Simulation summary

compound; symmetry; case; theory; remark; result
MnFe3Ni(11-20); No. 160; 7.3 Å film; DFT (PBEsol); doubtful; "DOS within ~0.2 eV of EF 1.382 states/eV per atom; degree of spin polarisation around EF -12.12 %; maximum local spin moment 3.143 μ_B"
TiFe3Al2; P4/mmm; -; DFT (PBEsol); -; bulk modulus 193 GPa
Lu4Ru7Ge6; No. 229; neutral Ru antisite on the Lu site (RuLu), 34-atom cell; optB88-vdW; -; DOS within ~0.4 eV of EF 0.753 states/eV per atom
SbSe; No. 12; -; HSE06+D3(BJ); -; theoretical Eg 0.00 eV